{"compound": "monoclinic Be2Si2Bi3Sb", "space_group": "C2, monoclinic", "method": "DFT-r2SCAN", "conduction-band effective mass [m_0]": 0.16}
{"compound": "tetragonal Tl2HgCl2", "space_group": "I4/mmm, tetragonal", "method": "OFR2", "conduction-band effective mass [m_0]": 0.34}